DFT results

We ran HSE12s on the (010) surface of HfNb2Sn (space group P21/m) (5.4 Å film) (remark: doubtful: it includes the strain energy of another functional's geometry) and found that its surface energy σ is 2.15 J m⁻².

We ran LDA on the TeTi (110) surface (space group #62) (9.7 Å thick film) (remark: doubtful: it includes the strain energy of another functional's geometry) and found that its surface energy σ is 1.36 J m⁻².

When the C3MoNTi3 (11-20) surface (space group #160) (7.6 Å thick film) is calculated with PET-OMat-S (machine-learned potential), the surface energy σ is 2.85 J m⁻².

We ran MACE-MPA-0 (machine-learned potential) on the BaGa2GeIn (100) surface (space group #5) (9.7 Å thick film) and found that its surface energy σ is 0.41 J m⁻².

We ran PBEsol on the In3Mg4 (110) surface (space group #71) (7.8 Å thick film) and found that its surface energy σ is 0.55 J m⁻².

When the CoPd2 (001) surface (space group #139) (22.2 Å thick film) is calculated with r2SCAN+rVV10 (remark: doubtful: it includes the strain energy of another functional's geometry), the surface energy σ is 1.80 J m⁻².

When the O4TiV (100) surface (space group #51) (7.6 Å thick film) is calculated with HISS (remark: doubtful: it includes the strain energy of another functional's geometry), the surface energy σ is 0.90 J m⁻².

We ran r2SCAN on the (010) surface of SrNi5P2 (space group Immm) (12.9 Å film) and found that its surface energy σ is 1.51 J m⁻².